{"formula": "Ti-doped m-Hf0.75Zr0.25O2 (P21/c), 6.25 cat% Ti", "case": "0 GPa, Hf23Zr7Ti2O64 quasirandom supercell, single configuration", "xc": "PBEsol", "remark": "not checked against measurements", "short lattice constant of the pseudocubic cell [Å]": 5.088, "length of the middle pseudocubic axis [Å]": 5.165, "largest pseudocubic lattice parameter [Å]": 5.268}
{"formula": "Si-Si bond cleavage in Si(OH)3-SiH2OH (a cluster model of silicon) by F⁻ in aqueous solution", "case": "3 extra explicit H2O, [etchant] = 1 M, associative pathway", "xc": "r²SCAN-D4/SMD//B3LYP-D4", "remark": "this method missed its lab check", "Gibbs free energy of the first intermediate (adduct) relative to the separated reactants at 25 °C [kJ/mol]": 14.1, "ΔG(separated reactants → Int2) at 25 °C, with the bond cleaved and a new substituent on the central atom [kJ/mol]": 21.3, "relative Gibbs energy of the third transition state (hydrogen transfer, 25 °C, separated reactants = 0) [kJ/mol]": 15.9}
{"formula": "the aqueous cleavage of the Si-O bond of Si-OH at a corner of the cage Si4O6, whose other corners bear H (a cluster model of SiO2) by HF2⁻", "case": "3 further explicit waters, etchant at 1 mol/L, associative path", "xc": "ωB97M-V/SMD//B3LYP-D4", "remark": "this method missed its lab check; the change with temperature is unreliable", "Gibbs free energy barrier at 80 °C (largest rise from the reactants or any preceding minimum) [kJ/mol]": 39.5, "log₁₀(k_TST/s⁻¹) per bond (80 °C, [etchant] = 1 M)": 7.0}
{"formula": "unmodified nickel (111)", "case": "ordered monolayer of the thiol C10H5F17S (R-SH → RS* + ½ H2, R = 1H,1H,2H,2H-perfluorodecyl), molecules packed at 2.4 per nm², 1 to a cell", "xc": "rev-vdW-DF2", "remark": "this kind of calculation missed its lab check; such changes were mostly too negative", "Φ_coated − Φ_uncoated [eV]": -0.34}
{"formula": "the second transition state in the aqueous cleavage of the In-O bond of In(OH)2(H2O)-OIn(OH)2(H2O) (a cluster model of In2O3) by HCl", "case": "3 further explicit waters, etchant at 1 mol/L, its parts already together, a path on which the metal first binds the new group; at this point: In-O breaks", "xc": "B3LYP-D4/C-PCM", "r(In–O_leaving) [Å]": 3.000, "magnitude of the imaginary frequency ν‡ [1/cm]": 83}
{"formula": "Si-N bond-breaking reaction in wet etching of silicon nitride (modeled as a Si(OH)2F-NHSiH3 cluster) by aqueous HF2⁻ with NH4⁺", "case": "reactants plus 3 explicit H2O, preformed etchant complex conc. 1 M, associative mechanism", "xc": "ωB97M-V/SMD//B3LYP-D4", "remark": "this method missed its lab check; ωB97M-V's Si-N barriers are far below those from measured etch rates", "gas-phase electronic contribution to the activation free energy at 25 °C [kJ/mol]": -16.4, "continuum solvation contribution to ΔG‡ at 25 °C [kJ/mol]": -19.0, "zero-point energy contribution to the Gibbs free energy of activation at 25 °C [kJ/mol]": 17.7, "thermal enthalpy term in the activation free energy at 25 °C [kJ/mol]": -5.6, "entropy term (-TΔS) of the free energy barrier at 25 °C [kJ/mol]": 65.6}
{"formula": "wurtzite GaN", "sg": "P63mc", "case": "Fe on Ga's site next to interstitial N, charge 0, Cs symmetry, local vibrational mode: the highest of 4, mainly a stretch of N-N", "xc": "RPBE at r²SCAN's lattice", "mode frequency (harmonic) [1/cm]": 1267}
{"formula": "hydroxylated β-Ga2O3(010), with 5.8 terminal OH and 5.8 bridging OH per nm²", "case": "surface O atom (bonded to 2 Ga, and to Mg of the adsorbate; 1.8 Å below the adsorbate-free surface's top heavy atom) beside the adsorbed product of the step O-H* + MgCp2 → O-Mg(C5H5)* + CpH, coverage 0.73 per nm²", "xc": "r²SCAN on r²SCAN+rVV10 geometries", "remark": "the product may have lower forms", "atoms-in-molecules (AIM) charge on O in the ground state [e]": -1.35, "final-state partial charge on O from Bader analysis, including the charge of the core hole [e]": -0.80}
{"formula": "isolated Ga adatom on Cu(111)", "xc": "PBEsol", "remark": "the same calculation in r2SCAN+rVV10 missed its lab check on barriers", "Ea for hopping along the fast-diffusion direction [eV]": 0.053}
{"formula": "wurtzite AlN", "sg": "P63mc", "case": "Ag on Al's site, net spin 3 μB at charge +1 and 2 μB at charge 0", "xc": "HSE06", "remark": "such energies were too low in their lab check", "classical (Franck-Condon) emission energy for radiative electron capture at charge +1 [eV]": 4.08, "E_abs for electron photoemission to the conduction band from q = 0 (vertical) [eV]": 5.06, "Eem for hole capture at q = 0 (vertical, if radiative) [eV]": 0.54, "vertical optical ionization energy, hole to the valence band, initial charge state +1 [eV]": 1.51}
{"formula": "oxygen vacancy near the interface of silicon (001) with SiO2", "case": "in the silicon, 0.3 Å away from interface 1", "xc": "TASK", "remark": "one site in one model; one charge is only metastable; the same calculation in HSE06 missed its lab check", "Fermi energy relative to the Si VBM at which charge states +1 and 0 are equally stable [eV]": -2.90}
{"formula": "4H-silicon carbide", "case": "Mg(Si)–Sc(Si) center, 4H polytype, charge -1, spin 1, on the hexagonal site of Si and the quasi-cubic site of Si, about C1 symmetry, nucleus: C with 2 Si at 1.80 to 1.81 Å, 1 Mg at 2.09 Å and 1 Sc at 2.10 Å, with the most spin", "xc": "HSE06", "remark": "the ground state is unsure", "A_iso(¹³C) [MHz]": 23.7, "¹³C anisotropic hyperfine parameter b (A∥ = a + 2b) [MHz]": 27.5, "site spin magnetisation (Voronoi-cell integration) [electrons]": 0.604, "s-orbital spin population in the atom's PAW sphere [electrons]": 0.017, "p-orbital spin population in the atom's PAW sphere [electrons]": 0.317}
{"formula": "clean bixbyite In2O3(111) surface", "case": "etch step *OH + *OH → *O + H2O(g) (H2O forming from OH and a neighbouring OH; once the site has reacted with 2 HCl), simulation cell of 1.78 nm²", "xc": "transition-state theory on r²SCAN+rVV10", "remark": "not checked against measurements; the initial surface may have a lower form; the products lie above the transition state", "log10 of the barrier-crossing rate constant in s⁻¹ at 25 °C": -11.5, "log10 of the barrier-crossing rate constant in s⁻¹ at 250 °C": -0.9, "log10 of the barrier-crossing rate constant in s⁻¹ at 600 °C": 4.6}
{"formula": "acac-release step BHOC(CH3)(CHC(CH3)(O))* ⟶ acac* + BH* at the Rh(100) surface", "case": "acac: acetylacetonate", "xc": "optB88-vdW//rev-vdW-DF2", "remark": "the same calculation in rev-vdW-DF2 missed its lab check; a bond is so stretched that an adsorbate may be little more than its pieces; a lower path, on which other bonds change too, may exist; the barrier may be far too high, as the path may not begin at the reactant's lowest pose; further bonds break past the saddle", "forward activation barrier from the adsorbed reactant [eV]": 0.87}
{"formula": "oxygen interstitial close to the amorphous HfO2/amorphous In2O3 interface", "case": "3.0 Å into amorphous HfO2 from interface 2, bonded to 3 Hf + 1 O at charge 0 and to 3 Hf at charge -2, EF at the VBM of amorphous In2O3, relative to O2 molecules", "xc": "HISS", "remark": "one site in one model; not checked against measurements", "E^f (q = 0) [eV]": 0.57, "E^f (q = -1) [eV]": 3.33, "E^f (q = -2) [eV]": 5.00}
{"formula": "an extra Ni atom in amorphous InGaZnO4", "case": "Fermi level at mid-gap", "xc": "DD-PBE0 on r²SCAN geometries", "remark": "not checked against measurements; a learned potential made the glass", "minimum-energy charge state q [e]": 2}